Simulation summary

[DFT (r2SCAN)] Ba2Pt3Ga5 [Ibam, #72]: net magnetic moment = 0.0 μB per atom
[r2SCANh] SrIn2As2 [P63/mmc, #194]: formation energy = -0.8 eV per atom
[r2SCAN+U, scaled to measurement] Mg4TeSe3 [R3m]: energy of Mn²⁺'s emission from r2SCAN+U = 2.39 eV
[r2SCAN+rVV10] GdBiBr6 [C2, #5]: shear modulus = 6 GPa, Young's modulus = 15 GPa
[DFT (r2SCAN)] cubic perovskite BaNbO3: shear modulus = 100 GPa, Young's modulus = 253 GPa
[a search for hops corrected in HSE06 (with a learned potential, which alone relaxed some or all structures)] Na3TlFe2O6 [C2/m, #12] (remark: here with no correction for the supercell's size): migration barrier for interstitial Cu along the easiest path, by HSE06 = 0.086 eV
[DFT (r2SCAN)] (11-23)-oriented ordered Sn0.9375Ge0.0625S2 surface [R-3m, #166]: surface energy = 0.4 J/m²
[DFT (r2SCAN)] NaBa4B10O18ClF2 [P21/c, #14]: electronic permittivity by r2SCAN = 2.73